Computed values

Calculations on ordered Ba0.5Sr0.5Zr0.5Ti0.5O3 (space group #25) with PBE (remark: doubtful: the cell and its end members may not have kept one structure) yield an enthalpy of mixing ΔH_mix from the P4mm end members Ba2ZrTiO6 and Sr2ZrTiO6 of 3.839 meV atom⁻¹.